MoPt2Al [P4/mmm] / HSE06 / bulk elastic modulus 256 GPa
KGaPH [P3m1] / PET-MAD-S 1.6 (machine-learned potential) / bulk elastic modulus 41 GPa
PtAl7 [Fm-3m] / PBEsol / bulk elastic modulus 113 GPa
Hg8S7Se [P3m1] / Stillinger-Weber (force field) / bulk elastic modulus 66 GPa